DFT results

Task: estimate the HSE06 on r2SCAN geometries result for an O atom (bonded to 1 In, 1 Ga and 1 Zn; 2.57 Å from the defect) at interstitial H (charge -1; as H on metal; nearest metals Zn at 1.7 Å, Zn at 1.7 Å, Ga at 2.8 Å, Ga at 3.0 Å and Ga at 3.4 Å) in amorphous In-Ga-Zn-O (In:Ga:Zn = 1:3:2) (remark: such values missed their lab check; a learned potential made the glass; usually not the lowest form at this charge).
Answer: C_Q (e²qQ/h) of ¹⁷O 4.96 MHz

Q: What does HSE06 on r2SCAN geometries give for an O atom (bonded to 3 Ga and 1 Zn; to 2 Ga without the defect; 3.39 Å from the defect) at an O vacancy holding one H (charge -1; as H on metal; the missing O was bonded to 1 In and 2 Ga; nearest metals Ga at 1.7 Å, Ga at 1.8 Å, In at 2.5 Å, Ga at 3.4 Å and Zn at 3.4 Å) in a-InGaZnO₄ (cooling rate 270 K/ps) (remark: such values missed their lab check; a learned potential made the glass; metals trap two of the electrons, and in HSE06 such forms are almost never as stable as charge +1; includes a lasting rearrangement of the glass; the sign means little, as η is near 1)?
A: The C_Q (e²qQ/h) of ¹⁷O is -4.52 MHz.

Q: What does transition-state theory on r2SCAN+rVV10 (no better than guessing on published processes) give for the initial uptake of MoCl5 after the inhibitor bis(dimethylamino)dimethylsilane (100 Pa; a layer with a one-molecule gap in each cell wherever it stays) on disordered RuO2 layer on Ru(0001), with 3.8 OH per nm² (a model of ruthenium's native oxide) versus amorphous SiO2 with 4.1 OH per nm² (precursor supplied at 10 Pa) (remark: this method missed its lab check on sticking probabilities; first steps on ideal surfaces, not a film's selectivity; one patch of a glass that a learned potential made; the slab has a lower form; this approach missed its lab check on selectivity; uptake on oxidised Ru is rough)?
A: The decimal log of the ratio of uptake rates on oxidized Ru and on SiO₂ at 250 °C is 4.9.

Q: What does r2SCAN+rVV10 give for a surface Ru atom (bonded to 2 H, O and 9 Ru; 1.1 Å below the adsorbate-free surface's top heavy atom) beside reacted AsH3 (split into As (on Ru) and 3 × H (on Ru)) on Ru(0001)-(2×2) with 0.25 ML of O in hcp sites (θ = 0.99 nm⁻²) (remark: other products may be lower)?
A: The smallest bond length d(Ru–H) is 1.93 Å, the maximum bond distance r_max(Ru–H) is 1.94 Å, the Ru–O bond length is 2.01 Å, the d_min(Ru–Ru) is 2.62 Å and the longest Ru–Ru bond length is 2.80 Å.